Computed values

r2SCAN+rVV10 predicts that K2TlAgCl5 in P4/mmm, tetragonal has a first-neighbor distance r(Ag–Cl) of 2.42 Å, a first-neighbor distance r(Tl–Cl) of 2.90 Å and a first-neighbor distance r(K–Cl) of 3.23 Å. r²SCAN gives Ba2Fe4CP3 in Amm2 a first-neighbor distance r(Fe–C) of 1.96 Å, a first-neighbor distance r(Fe–P) of 2.26 Å and a first-neighbor distance r(Ba–P) of 3.24 Å.